HISS run on silicon dangling bond back-bonded to three silicon atoms near the interface of HfSiO4 with Si(001), 0.6 Å into the Si from interface 1, the upper (001) face of Si against HfSiO4, total charge 0, reaction: among the atoms of Si• + HCl, a step that breaks Cl-H and forms Si-H (remark: one path at one site in one model; a more direct path may be much lower; not checked against measurements) finished: saddle-point energy relative to the neutral dangling bond and HCl at infinite separation = 0.90 eV
HISS run on Si dangling bond back-bonded to three Si atoms near the SiO2/Si(001) interface (model 3), 0.8 Å into the Si from interface 2, total charge 0, reaction: Si• + HCl → Si-Cl + H (remark: one path at one site in one model; the released atom ends up bonded, not free; may include a change elsewhere in the stack; not checked against measurements) finished: saddle-point energy relative to the neutral dangling bond and HCl at infinite separation = 1.59 eV, ΔEFS vs. DB⁰ + HCl(g) = 0.42 eV